DFT results

Compound & Space group & Theory & Remark & E_form [eV per atom] \\
\hline
AlC2TaTi2 & P63mc & PBEsol & - & -0.80 \\
B2Ni2Y & C2/c & MACE-MPA-0 (machine-learned potential) & - & -0.56 \\
Pb3Pt4SiTi4 & Pmm2 & PET-OMat-S (machine-learned potential) & - & -0.60 \\
PdCuIn4 & P4/mmm & HSE06 & doubtful: it includes the strain energy of another functional's geometry & -0.31 \\